* zinc manganese oxide ZnMn₂O₃ (space group P4̄m2, #115): hybrid DFT (HSE06) total magnetic moment per atom 0.00 μB per atom
* cesium lithium chloride CsLiCl₂ (space group P4/mmm, #123): DFT (r2SCAN) total magnetic moment per atom 0.00 μB per atom
* KAt (potassium astatide) (space group Pm3̄m, #221): DFT (r2SCAN) total magnetic moment per atom 0.00 μB per atom
* ScRhAl intermetallic (space group Pnma, #62): DFT (r2SCAN) total magnetic moment per atom 0.00 μB per atom
* CaF₂·5H₂O (space group P1, #1): r2SCAN+D3 total magnetic moment per atom 0.00 μB per atom
* nickel aluminum germanide NiAlGe (space group I4/mmm, #139): DFT (r2SCAN) total magnetic moment per atom 0.00 μB per atom
* cesium nickel oxide Cs₆Ni₂O₇ (space group P1̄, #2): r2SCAN+rVV10 total magnetic moment per atom 0.00 μB per atom
* SiB₂O₅ (space group C2, #5): r2SCAN0 total magnetic moment per atom 0.00 μB per atom
* ZrV2O7 (space group R-3m): r2SCAN+U total magnetic moment per atom 0.00 μB per atom
* lanthanum cerium arsenide La₂CeAs₃ (space group P3̄m1, #164): hybrid DFT (HSE06) total magnetic moment per atom 0.17 μB per atom
* EuAu₂Ga₂ intermetallic (space group I4/mmm, #139): DFT (r2SCAN) total magnetic moment per atom 0.00 μB per atom
* sodium mercury tin selenide Na₂HgSnSe₄ (space group I4̄, #82): r2SCAN+rVV10 total magnetic moment per atom 0.00 μB per atom
* (C₆O₂Cl₄)(Cl₂) (space group P1̄, #2): r2SCAN+D4 total magnetic moment per atom 0.00 μB per atom
* Sb₄Te₃ (space group R3̄m, #166): DFT (PBE) total magnetic moment per atom 0.00 μB per atom
* potassium tin phosphide KSnP (space group P6₃mc, #186): r2SCAN+rVV10 total magnetic moment per atom 0.00 μB per atom
* C₄H₈O₅S (space group Cm, #8): r2SCAN+D4 total magnetic moment per atom 0.00 μB per atom